Simulation summary

compound, space group, method, result
Sn3In8, "C2/m, no. 12", r2SCAN, volume-normalized absorption cross section of a small nanosphere in water (400–700 nm) 4.5 μm²/μm³; volume-normalized absorption cross section of a small nanosphere in water (700–1350 nm) 1.5 μm²/μm³
ZnNb4Ti4, "I4/mmm, no. 139", r2SCAN, PDOS(EF) of titanium 3d orbitals per eV per atom of Ti 1.33; PDOS(EF) of niobium 4d orbitals per eV per atom of Nb 0.93; PDOS(EF) of zinc 3d orbitals per eV per atom of Zn 0.016